Relaxed structures from a DFT study of Mn substituting for Si at the coincidence interface of Si-terminated CoSi2(111) with Ta-terminated WC-type TaN(0001)

They can include metastable forms and reference structures, such as a clean host or a free molecule. Learned potentials proposed many of the starting structures, and made any amorphous part.

A periodic cell (Co35MnN36Si69Ta48, net moment 2.5 μB), relaxed in r2SCAN with the first 45 atoms held:
189
Lattice="9.3964 3.255 0 -7.5171 6.51 0 -0.1639 0.9145 26.5371" pbc="T T T"
Si 1.687 0.742 0.128
Si -0.131 4.011 0.103
Si 3.576 4.045 0.129
Si 7.318 3.988 0.099
Si -3.946 4.058 0.101
Si -2.024 7.272 0.135
Si 1.707 7.274 0.096
N 1.868 2.199 21.622
N -0.972 2.737 21.575
N 6.531 3.838 21.599
N 3.727 4.382 21.619
N 0.939 4.903 21.608
N -1.88 5.462 21.583
N -4.708 6.033 21.604
N 5.61 6.568 21.572
N -2.832 8.194 21.626
N 2.803 7.103 21.67
N -0.011 7.632 21.677
N 1.852 9.805 21.669
Ta 0.573 3.221 23.025
Ta 5.259 4.99 23.018
Ta -3.072 6.56 23.031
Ta -2.212 3.837 23.082
Ta 8.086 4.396 23.073
Ta 2.438 5.461 23.113
Ta -0.325 5.97 23.085
Ta -5.94 7.055 23.11
Ta 4.397 7.661 23.074
Ta -1.253 8.77 23.114
Ta 3.425 2.756 23.169
Ta 1.547 8.18 23.328
Si 5.187 3.729 25.204
Si 1.699 3.808 25.207
Si 3.328 7.011 25.234
Si -0.369 7.232 25.238
Si -4.138 7.261 25.209
Si 1.672 10.322 25.232
Si -2.219 3.852 25.54
Co -0.35 2.758 25.626
Co -2.204 6.015 25.647
Co 5.301 6.028 25.629
Co -5.937 5.936 25.697
Co 1.456 6.027 25.702
Co -0.284 9.345 25.703
Co 3.421 2.764 26.134
Si -0.177 1.84 1.577
Si -5.81 5.099 1.586
Si -2.038 5.106 1.582
Si 1.699 5.106 1.589
Si 5.46 5.114 1.574
Si -0.166 8.367 1.591
Si 3.588 1.845 1.795
Co -3.922 4.023 2.345
Co 7.338 4.029 2.347
Co 1.673 0.744 2.386
Co -0.171 4.01 2.353
Co 3.587 4.053 2.383
Co -2.013 7.255 2.393
Co 1.704 7.276 2.351
Si 3.59 6.216 3.14
Si -2.051 2.938 3.164
Si 1.7 2.934 3.176
Si 5.475 2.94 3.167
Si -3.926 6.181 3.17
Si -0.147 6.168 3.174
Si 1.679 9.435 3.168
Si 1.703 0.769 4.693
Si -3.929 4.022 4.661
Si -0.179 4.013 4.673
Si 3.588 4.012 4.687
Si 7.346 4.03 4.668
Si -2.045 7.272 4.702
Si 1.696 7.28 4.67
Co 3.58 6.186 5.415
Co -2.06 2.942 5.47
Co 1.706 2.936 5.477
Co 5.477 2.939 5.462
Co -3.929 6.188 5.463
Co -0.168 6.177 5.475
Co 1.696 9.452 5.463
Si 3.593 1.849 6.224
Si -0.181 1.86 6.225
Si 1.7 5.096 6.246
Si 5.471 5.104 6.232
Si -0.174 8.354 6.236
Si 3.583 8.366 6.198
Si -2.049 5.104 6.253
Si 3.584 6.163 7.621
Si 5.486 2.948 7.742
Si -3.913 6.19 7.743
Si 1.705 9.475 7.738
Si -2.079 2.944 7.762
Si 1.698 2.946 7.766
Si -0.18 6.165 7.758
Co 3.626 1.847 8.542
Co 3.609 8.31 8.517
Co -0.211 1.89 8.563
Co -2.037 5.111 8.604
Co 1.727 5.112 8.612
Co 5.421 5.114 8.587
Co -0.168 8.358 8.565
Si -5.813 7.272 9.134
Si 1.682 7.299 9.152
Si 3.574 3.928 9.319
Si 7.326 4.032 9.311
Si -3.839 4.059 9.322
Si -0.179 4.058 9.398
Si -2.06 7.258 9.365
Mn 3.593 6.209 10.043
Si -0.203 1.905 10.822
Si 3.599 1.867 10.818
Si -0.287 8.357 10.77
Si 3.67 8.444 10.796
Si 5.514 5.047 10.89
Si -2.131 5.095 10.922
Si 1.674 5.055 10.912
Co -5.823 7.339 11.354
Co 7.346 3.87 11.741
Co -3.997 3.877 11.823
Co 3.559 4.169 11.793
Co -0.245 4.227 11.899
Co -2.053 7.212 11.885
Si -2.015 2.768 12.226
Si 1.713 2.89 12.238
Si 5.316 2.95 12.199
Si 0.42 6.649 12.222
Co 2.676 6.923 12.169
Si 1.869 9.439 12.242
Si -4.125 6.17 12.267
Ta 5.336 4.934 14.163
Ta 3.443 2.804 14.299
Ta 8.143 4.354 14.328
Ta 2.467 5.447 14.272
Ta -5.95 7.131 14.28
Ta 4.369 7.657 14.287
Ta 0.54 3.312 14.426
Ta -2.226 3.901 14.399
Ta -0.41 5.971 14.436
Ta 1.563 8.105 14.388
Ta -1.207 8.681 14.363
Ta -3.102 6.591 14.47
N 1.871 2.226 15.796
N -0.992 2.745 15.841
N 6.569 3.844 15.778
N 3.75 4.386 15.751
N -4.722 6.019 15.815
N 5.593 6.553 15.777
N 2.81 7.066 15.8
N -2.814 8.211 15.844
N 1.873 9.8 15.804
N 0.913 4.919 15.858
N -1.917 5.473 15.913
N -0.008 7.614 15.871
Ta 3.432 2.761 17.249
Ta 5.304 4.926 17.213
Ta 2.491 5.463 17.249
Ta 4.359 7.635 17.245
Ta 0.608 3.292 17.276
Ta -2.223 3.832 17.277
Ta 8.125 4.377 17.257
Ta -0.327 6.007 17.305
Ta -3.159 6.561 17.297
Ta -5.97 7.095 17.252
Ta 1.554 8.177 17.282
Ta -1.265 8.729 17.274
N 1.867 2.208 18.715
N -0.964 2.745 18.717
N 6.555 3.842 18.704
N 3.74 4.383 18.703
N 0.93 4.923 18.724
N -1.897 5.465 18.732
N -4.726 6.011 18.716
N 5.608 6.55 18.701
N 2.799 7.094 18.727
N -0.01 7.641 18.744
N -2.837 8.193 18.726
N 1.862 9.802 18.728
Ta 5.299 4.923 20.145
Ta 3.427 2.757 20.181
Ta 0.612 3.291 20.162
Ta -2.214 3.837 20.159
Ta 8.119 4.372 20.17
Ta 2.491 5.469 20.181
Ta -0.321 6.009 20.189
Ta -3.151 6.558 20.169
Ta -5.973 7.094 20.182
Ta 4.36 7.644 20.169
Ta 1.549 8.179 20.23
Ta -1.27 8.722 20.188

A periodic cell (Co35MnN36Si69Ta48, net moment 4.3 μB), relaxed in r2SCAN with the first 45 atoms held:
189
Lattice="9.3964 3.255 0 -7.5171 6.51 0 -0.1639 0.9145 26.5371" pbc="T T T"
Si 1.687 0.742 0.128
Si -0.131 4.011 0.103
Si 3.576 4.045 0.129
Si 7.318 3.988 0.099
Si -3.946 4.058 0.101
Si -2.024 7.272 0.135
Si 1.707 7.274 0.096
N 1.868 2.199 21.622
N -0.972 2.737 21.575
N 6.531 3.838 21.599
N 3.727 4.382 21.619
N 0.939 4.903 21.608
N -1.88 5.462 21.583
N -4.708 6.033 21.604
N 5.61 6.568 21.572
N -2.832 8.194 21.626
N 2.803 7.103 21.67
N -0.011 7.632 21.677
N 1.852 9.805 21.669
Ta 0.573 3.221 23.025
Ta 5.259 4.99 23.018
Ta -3.072 6.56 23.031
Ta -2.212 3.837 23.082
Ta 8.086 4.396 23.073
Ta 2.438 5.461 23.113
Ta -0.325 5.97 23.085
Ta -5.94 7.055 23.11
Ta 4.397 7.661 23.074
Ta -1.253 8.77 23.114
Ta 3.425 2.756 23.169
Ta 1.547 8.18 23.328
Si 5.187 3.729 25.204
Si 1.699 3.808 25.207
Si 3.328 7.011 25.234
Si -0.369 7.232 25.238
Si -4.138 7.261 25.209
Si 1.672 10.322 25.232
Si -2.219 3.852 25.54
Co -0.35 2.758 25.626
Co -2.204 6.015 25.647
Co 5.301 6.028 25.629
Co -5.937 5.936 25.697
Co 1.456 6.027 25.702
Co -0.284 9.345 25.703
Co 3.421 2.764 26.134
Si -0.18 1.806 1.575
Si -2.042 5.073 1.582
Si 1.699 5.071 1.59
Si 5.46 5.08 1.578
Si -0.166 8.331 1.591
Si 3.584 8.32 1.587
Si 3.584 1.801 1.794
Co -3.928 3.984 2.347
Co -0.175 3.969 2.349
Co 7.338 3.986 2.346
Co 1.666 0.703 2.383
Co 3.588 4.013 2.383
Co -2.016 7.215 2.393
Co 1.706 7.231 2.355
Si -2.056 2.89 3.148
Si 1.699 2.889 3.163
Si 5.473 2.893 3.168
Si -3.934 6.135 3.166
Si -0.15 6.122 3.166
Si 3.59 6.169 3.157
Si 1.677 9.384 3.166
Si -3.936 3.939 4.668
Si -0.177 3.93 4.671
Si 3.591 3.932 4.696
Si 7.339 3.936 4.667
Si -5.824 7.182 4.689
Si -2.049 7.18 4.702
Si 1.703 7.183 4.68
Co -2.065 2.849 5.443
Co 3.59 6.1 5.45
Co 1.708 2.842 5.452
Co 5.476 2.839 5.461
Co -3.941 6.101 5.456
Co -0.169 6.088 5.46
Co 1.689 9.344 5.455
Si -0.183 1.756 6.183
Si 3.59 1.757 6.221
Si -2.057 5.009 6.224
Si 1.71 5.006 6.228
Si 5.464 5.003 6.235
Si 3.578 8.26 6.225
Si -0.176 8.248 6.253
Si -2.087 2.814 7.74
Si 1.702 2.806 7.743
Si 3.593 6.036 7.742
Si -3.937 6.057 7.748
Si 1.697 9.272 7.744
Si 5.49 2.806 7.752
Si -0.182 6.045 7.757
Co -0.229 1.694 8.475
Co 3.621 1.723 8.534
Co -2.081 4.972 8.541
Co 1.721 4.978 8.541
Co 3.586 8.173 8.55
Co 5.461 4.963 8.565
Co -0.172 8.196 8.568
Si -5.825 7.145 9.112
Si -0.183 3.862 9.225
Si 3.585 3.868 9.319
Si 7.321 3.828 9.368
Si -3.926 3.863 9.35
Si -2.038 7.122 9.391
Si 1.692 7.124 9.385
Si -0.227 1.664 10.726
Si 3.576 1.656 10.786
Si -2.09 4.92 10.797
Si 1.759 4.918 10.79
Si 5.474 4.93 10.824
Si 3.59 8.155 10.802
Mn -0.164 8.184 10.97
Co -5.844 7.101 11.312
Co -0.164 3.828 11.498
Co 3.544 3.885 11.75
Co -3.842 3.801 11.823
Co 7.221 3.836 11.879
Co -2.094 6.966 11.932
Si -0.072 5.938 11.965
Co 1.821 7.125 11.966
Si 1.696 2.623 12.224
Si -1.923 2.686 12.213
Si 5.3 2.726 12.182
Si 3.688 6.032 12.189
Si -4.156 6.025 12.262
Si 1.785 9.457 12.266
Ta 5.32 4.941 14.139
Ta 3.435 2.801 14.31
Ta 2.433 5.458 14.343
Ta -5.952 7.131 14.261
Ta 4.373 7.661 14.294
Ta 0.543 3.354 14.377
Ta -2.224 3.918 14.373
Ta 8.133 4.395 14.352
Ta -0.337 6.075 14.404
Ta -3.102 6.622 14.444
Ta 1.545 8.164 14.418
Ta -1.206 8.717 14.384
N 1.858 2.242 15.782
N -0.981 2.781 15.828
N 6.567 3.874 15.782
N 3.747 4.403 15.759
N -4.718 6.032 15.8
N 5.607 6.579 15.762
N 2.8 7.096 15.826
N -2.822 8.23 15.846
N 1.872 9.828 15.812
N 0.915 4.943 15.854
N -1.899 5.506 15.887
N -0.004 7.659 15.895
Ta 5.305 4.945 17.215
Ta -5.969 7.114 17.248
Ta 4.363 7.653 17.246
Ta 3.429 2.776 17.251
Ta 0.608 3.311 17.266
Ta -2.217 3.857 17.264
Ta 8.126 4.402 17.259
Ta 2.494 5.482 17.263
Ta -0.329 6.027 17.301
Ta -3.155 6.577 17.286
Ta 1.557 8.199 17.297
Ta -1.269 8.749 17.282
N 1.866 2.22 18.712
N -0.962 2.762 18.713
N 6.555 3.858 18.706
N 3.741 4.395 18.705
N 0.929 4.935 18.724
N -1.895 5.478 18.727
N -4.723 6.023 18.713
N 5.612 6.564 18.698
N 2.802 7.108 18.733
N -0.011 7.654 18.748
N -2.837 8.203 18.727
N 1.863 9.819 18.731
Ta 5.3 4.931 20.146
Ta 3.426 2.763 20.181
Ta 0.612 3.298 20.16
Ta -2.213 3.845 20.155
Ta 8.119 4.38 20.171
Ta 2.491 5.476 20.184
Ta -0.321 6.016 20.188
Ta -3.15 6.564 20.166
Ta -5.972 7.101 20.181
Ta 4.362 7.652 20.169
Ta 1.549 8.187 20.234
Ta -1.27 8.728 20.19

A periodic cell (Co35MnN36Si69Ta48, net moment 3.7 μB), relaxed in r2SCAN with the first 45 atoms held:
189
Lattice="9.3964 3.255 0 -7.5171 6.51 0 -0.1639 0.9145 26.5371" pbc="T T T"
Si 1.687 0.742 0.128
Si -0.131 4.011 0.103
Si 3.576 4.045 0.129
Si 7.318 3.988 0.099
Si -3.946 4.058 0.101
Si -2.024 7.272 0.135
Si 1.707 7.274 0.096
N 1.868 2.199 21.622
N -0.972 2.737 21.575
N 6.531 3.838 21.599
N 3.727 4.382 21.619
N 0.939 4.903 21.608
N -1.88 5.462 21.583
N -4.708 6.033 21.604
N 5.61 6.568 21.572
N -2.832 8.194 21.626
N 2.803 7.103 21.67
N -0.011 7.632 21.677
N 1.852 9.805 21.669
Ta 0.573 3.221 23.025
Ta 5.259 4.99 23.018
Ta -3.072 6.56 23.031
Ta -2.212 3.837 23.082
Ta 8.086 4.396 23.073
Ta 2.438 5.461 23.113
Ta -0.325 5.97 23.085
Ta -5.94 7.055 23.11
Ta 4.397 7.661 23.074
Ta -1.253 8.77 23.114
Ta 3.425 2.756 23.169
Ta 1.547 8.18 23.328
Si 5.187 3.729 25.204
Si 1.699 3.808 25.207
Si 3.328 7.011 25.234
Si -0.369 7.232 25.238
Si -4.138 7.261 25.209
Si 1.672 10.322 25.232
Si -2.219 3.852 25.54
Co -0.35 2.758 25.626
Co -2.204 6.015 25.647
Co 5.301 6.028 25.629
Co -5.937 5.936 25.697
Co 1.456 6.027 25.702
Co -0.284 9.345 25.703
Co 3.421 2.764 26.134
Si -0.186 1.797 1.574
Si -2.049 5.064 1.582
Si 1.693 5.061 1.591
Si 5.455 5.07 1.578
Si -0.171 8.321 1.591
Si 3.577 8.309 1.586
Si 3.575 1.787 1.794
Co -3.936 3.972 2.344
Co -0.183 3.959 2.347
Co 7.332 3.976 2.345
Co 1.657 0.69 2.384
Co 3.581 4 2.382
Co -2.022 7.205 2.394
Co 1.698 7.219 2.356
Si -2.066 2.878 3.147
Si 1.689 2.876 3.156
Si 5.466 2.88 3.166
Si -3.941 6.12 3.161
Si -0.159 6.108 3.169
Si 3.582 6.154 3.155
Si 1.668 9.369 3.167
Si -3.953 3.912 4.665
Si -0.194 3.909 4.669
Si 3.577 3.902 4.695
Si 7.328 3.911 4.667
Si -5.842 7.153 4.689
Si -2.065 7.154 4.703
Si 1.688 7.154 4.681
Co -2.083 2.824 5.439
Co 1.686 2.814 5.44
Co -3.96 6.071 5.449
Co 3.574 6.068 5.447
Co 5.467 2.814 5.458
Co -0.186 6.064 5.467
Co 1.673 9.311 5.461
Si -0.204 1.727 6.175
Si 3.574 1.73 6.208
Si -2.077 4.981 6.221
Si 1.693 4.975 6.225
Si 5.448 4.975 6.236
Si 3.561 8.225 6.225
Si -0.193 8.219 6.266
Si -2.111 2.776 7.737
Si 1.671 2.757 7.727
Si -3.971 6.01 7.738
Si 3.565 5.987 7.741
Si 5.467 2.762 7.752
Si -0.207 6.013 7.767
Si 1.674 9.221 7.751
Co -0.253 1.634 8.462
Co 3.593 1.686 8.492
Co -2.107 4.94 8.536
Co 1.692 4.92 8.538
Co 5.432 4.924 8.569
Co 3.559 8.125 8.55
Co -0.195 8.156 8.611
Si -5.823 7.114 9.144
Si -0.215 3.805 9.199
Si -3.947 3.825 9.347
Si 7.279 3.802 9.34
Si 3.562 3.817 9.358
Si -2.085 7.084 9.4
Si 1.673 7.063 9.353
Si -0.279 1.547 10.715
Si -2.092 4.87 10.792
Si 1.701 4.876 10.778
Si 5.42 4.889 10.834
Si 3.533 8.098 10.796
Mn -3.954 8.126 10.852
Si -0.201 8.109 10.884
Co -5.914 6.996 11.347
Co -0.205 3.688 11.447
Co 7.171 3.71 11.838
Co -3.867 3.768 11.806
Co 3.492 3.947 11.827
Co -1.981 6.942 11.923
Co 1.661 7.091 11.91
Si -0.097 5.742 12.065
Si -1.993 2.595 12.175
Si 1.668 2.564 12.211
Si 5.243 2.701 12.205
Si -4.125 5.975 12.239
Si 3.625 6.078 12.199
Si 1.716 9.383 12.279
Ta 5.324 4.947 14.126
Ta 3.421 2.804 14.296
Ta -2.208 3.923 14.331
Ta 8.132 4.39 14.343
Ta -5.955 7.124 14.255
Ta 4.4 7.672 14.302
Ta 0.547 3.367 14.359
Ta 2.433 5.473 14.351
Ta -0.325 6.11 14.447
Ta -3.093 6.64 14.424
Ta -1.206 8.73 14.408
Ta 1.558 8.165 14.456
N 5.62 6.585 15.75
N 1.854 2.246 15.775
N -0.977 2.788 15.813
N 6.574 3.884 15.787
N 3.751 4.406 15.75
N -4.71 6.038 15.796
N 2.814 7.101 15.842
N -2.821 8.239 15.847
N 1.877 9.835 15.816
N 0.918 4.949 15.86
N -1.899 5.514 15.878
N 0.004 7.678 15.916
Ta 3.43 2.782 17.247
Ta 5.309 4.951 17.212
Ta -5.965 7.12 17.247
Ta 4.37 7.658 17.248
Ta 0.61 3.316 17.26
Ta -2.213 3.863 17.253
Ta 8.129 4.411 17.257
Ta 2.499 5.487 17.266
Ta -0.327 6.033 17.309
Ta -3.152 6.583 17.281
Ta 1.563 8.205 17.311
Ta -1.267 8.757 17.29
N 1.867 2.224 18.71
N -0.96 2.767 18.709
N 6.557 3.864 18.706
N 3.744 4.398 18.704
N 0.931 4.937 18.725
N -1.894 5.481 18.725
N -4.72 6.027 18.711
N 5.617 6.568 18.695
N 2.807 7.111 18.737
N -2.837 8.207 18.727
N 1.866 9.825 18.732
N -0.009 7.658 18.755
Ta 5.301 4.934 20.145
Ta 3.427 2.765 20.181
Ta 0.613 3.3 20.159
Ta -2.212 3.847 20.153
Ta 8.12 4.383 20.17
Ta 2.492 5.477 20.185
Ta -0.32 6.018 20.19
Ta -3.149 6.566 20.165
Ta -5.971 7.103 20.181
Ta 4.364 7.654 20.17
Ta 1.551 8.189 20.237
Ta -1.27 8.731 20.192

A periodic cell (Co35MnN36Si69Ta48, net moment 2.3 μB), relaxed in r2SCAN with the first 45 atoms held:
189
Lattice="9.3964 3.255 0 -7.5171 6.51 0 -0.1639 0.9145 26.5371" pbc="T T T"
Si 1.687 0.742 0.128
Si -0.131 4.011 0.103
Si 3.576 4.045 0.129
Si 7.318 3.988 0.099
Si -3.946 4.058 0.101
Si -2.024 7.272 0.135
Si 1.707 7.274 0.096
N 1.868 2.199 21.622
N -0.972 2.737 21.575
N 6.531 3.838 21.599
N 3.727 4.382 21.619
N 0.939 4.903 21.608
N -1.88 5.462 21.583
N -4.708 6.033 21.604
N 5.61 6.568 21.572
N -2.832 8.194 21.626
N 2.803 7.103 21.67
N -0.011 7.632 21.677
N 1.852 9.805 21.669
Ta 0.573 3.221 23.025
Ta 5.259 4.99 23.018
Ta -3.072 6.56 23.031
Ta -2.212 3.837 23.082
Ta 8.086 4.396 23.073
Ta 2.438 5.461 23.113
Ta -0.325 5.97 23.085
Ta -5.94 7.055 23.11
Ta 4.397 7.661 23.074
Ta -1.253 8.77 23.114
Ta 3.425 2.756 23.169
Ta 1.547 8.18 23.328
Si 5.187 3.729 25.204
Si 1.699 3.808 25.207
Si 3.328 7.011 25.234
Si -0.369 7.232 25.238
Si -4.138 7.261 25.209
Si 1.672 10.322 25.232
Si -2.219 3.852 25.54
Co -0.35 2.758 25.626
Co -2.204 6.015 25.647
Co 5.301 6.028 25.629
Co -5.937 5.936 25.697
Co 1.456 6.027 25.702
Co -0.284 9.345 25.703
Co 3.421 2.764 26.134
Si -0.181 1.835 1.575
Si -5.814 5.092 1.586
Si -2.044 5.101 1.582
Si 1.695 5.102 1.589
Si 5.456 5.11 1.576
Si -0.168 8.362 1.59
Si 3.581 1.841 1.792
Co -3.928 4.015 2.347
Co 7.335 4.023 2.347
Co 1.666 0.735 2.382
Co -0.178 4.003 2.35
Co 3.581 4.051 2.382
Co -2.019 7.252 2.389
Co 1.703 7.268 2.353
Si -2.057 2.93 3.158
Si 1.693 2.925 3.162
Si 5.469 2.936 3.159
Si -3.932 6.173 3.16
Si -0.153 6.162 3.163
Si 3.586 6.209 3.155
Si 1.674 9.427 3.165
Si -3.94 4.01 4.668
Si -0.183 4.001 4.673
Si 3.575 4.005 4.689
Si 7.332 4.016 4.67
Si -5.825 7.254 4.688
Si -2.052 7.263 4.696
Si 1.692 7.259 4.676
Co 5.459 2.927 5.447
Co -3.931 6.18 5.448
Co 3.575 6.172 5.442
Co -2.067 2.931 5.459
Co 1.697 2.912 5.451
Co -0.18 6.167 5.458
Co 1.684 9.43 5.455
Si -0.191 1.837 6.215
Si 3.583 1.838 6.223
Si -2.059 5.092 6.249
Si 1.698 5.082 6.218
Si 5.455 5.094 6.231
Si -0.188 8.341 6.225
Si 3.578 8.345 6.179
Si 1.687 2.9 7.738
Si 5.465 2.933 7.731
Si 3.565 6.141 7.733
Si -3.911 6.189 7.735
Si 1.685 9.421 7.744
Si -2.091 2.936 7.757
Si -0.192 6.157 7.754
Co -0.227 1.847 8.537
Co 3.61 1.855 8.545
Co 1.684 5.049 8.529
Co -0.207 8.332 8.536
Co 3.618 8.317 8.463
Co -2.068 5.096 8.593
Co 5.436 5.085 8.56
Si -5.821 7.249 9.13
Si 1.716 7.247 9.185
Si -3.923 3.99 9.339
Si 3.56 4.005 9.338
Si 7.309 3.986 9.301
Si -0.201 4.008 9.354
Si -2.068 7.255 9.359
Si 3.625 8.315 10.718
Si -0.235 1.845 10.792
Si 3.555 1.817 10.793
Si 1.684 5.048 10.784
Si 5.435 5.072 10.819
Si -0.191 8.349 10.788
Si -2.079 5.099 10.858
Co -5.868 7.247 11.357
Co 1.771 7.26 11.439
Co 7.234 3.897 11.743
Co -3.851 3.93 11.821
Co -0.21 4.075 11.812
Co 3.512 4.051 11.797
Co -2.134 7.201 11.915
Si -0.062 6.321 12.062
Si -2 2.747 12.222
Si 1.685 2.783 12.24
Si 5.3 2.909 12.168
Si 3.604 6.243 12.156
Mn 1.757 9.443 12.225
Si -4.18 6.14 12.258
Ta 5.329 4.94 14.127
Ta 3.447 2.79 14.298
Ta 8.136 4.373 14.327
Ta 2.461 5.449 14.323
Ta -5.952 7.129 14.277
Ta 4.38 7.669 14.318
Ta -1.181 8.692 14.35
Ta 0.546 3.322 14.419
Ta -2.216 3.903 14.405
Ta -0.381 5.975 14.441
Ta 1.549 8.121 14.371
Ta -3.098 6.589 14.455
N 1.87 2.226 15.796
N 6.565 3.85 15.766
N 3.747 4.388 15.751
N -4.718 6.023 15.814
N 5.601 6.562 15.777
N 2.811 7.072 15.818
N -2.815 8.206 15.84
N 1.871 9.801 15.793
N -0.979 2.756 15.851
N 0.918 4.918 15.875
N -1.912 5.48 15.912
N -0.004 7.631 15.869
Ta 3.434 2.762 17.249
Ta 5.305 4.928 17.212
Ta 0.61 3.295 17.281
Ta -2.219 3.837 17.279
Ta 8.126 4.383 17.254
Ta 2.494 5.468 17.26
Ta -0.326 6.013 17.308
Ta -3.156 6.565 17.293
Ta -5.97 7.099 17.251
Ta 4.361 7.638 17.253
Ta 1.556 8.182 17.281
Ta -1.266 8.733 17.269
N 1.869 2.209 18.716
N -0.962 2.748 18.719
N 6.556 3.845 18.702
N 3.742 4.384 18.704
N 0.931 4.926 18.729
N -1.895 5.469 18.733
N -4.724 6.013 18.717
N 5.61 6.551 18.701
N 2.8 7.098 18.731
N -0.01 7.645 18.743
N -2.835 8.195 18.725
N 1.862 9.805 18.727
Ta 5.3 4.925 20.145
Ta 3.428 2.758 20.182
Ta 0.612 3.292 20.164
Ta -2.213 3.839 20.16
Ta 8.119 4.373 20.17
Ta 2.491 5.471 20.184
Ta -0.321 6.011 20.19
Ta -3.15 6.56 20.169
Ta -5.973 7.095 20.182
Ta 4.361 7.646 20.171
Ta 1.549 8.181 20.231
Ta -1.269 8.723 20.187
